Calculated properties

## molybdenum (Mo) (space group No. 229), Cr randomly substituted for Mo, 25.0 per 100 lattice sites, begun with parallel moments
PBEsol results
remark: from only two cells
ρ: 9.88 g/cm^3
volume dilatation referred to a perfect lattice of as many sites (uncertain by no less than 0.5 percentage points): -6.2 %

## bare Co(0001) slab, C atom (bonded to 2 N, and to Co of the surface) of intact adsorbed 1,3-dimethylimidazol-2-ylidene, coverage 1.19 per nm²
PBEsol ΔSCF on r²SCAN+rVV10 geometries results
remark: its lab check passed, but had no case like this
C 1s core-level binding energy (CLBE, Fermi-level reference, aligned to one measured peak): 285.71 eV

## α-quartz SiO<sub>2</sub>(0001) with 9.7 geminal silanols per nm² after 6.3 OH per nm² were exchanged for F, one impact of a neutral 25 eV Ar atom, incident along the normal, on a line that passes 0.42 Å from F at the top and 1.70 Å from H 0.1 Å below the top, slab at 0 K, at the moment of the greatest force on the projectile
RPBE on r²SCAN geometries results
remark: not checked against measurements; one trajectory, not a mean
E<sub>pot</sub> relative to the resting slab plus the isolated projectile: 9.75 eV

## M-phase (P21/c) Hf<sub>0.5</sub>Zr<sub>0.5</sub>O<sub>2</sub> (-111) film with 6 layers of metal ions and vacuum on both sides, Hf and Zr in alternate planes, with 2 H2O taken up on each face, doped with 1 Ti for Hf per 44 Å² cell, dopants in the middle layers
r²SCAN+rVV10 results
remark: not checked against measurements; sensitive to the arrangement of H; its sign can depend on which middle layer the dopants took
vacuum-level offset relative to its undoped value (high-E<sub>vac</sub> face minus low-E<sub>vac</sub> face, labelled prior to doping): 0.11 eV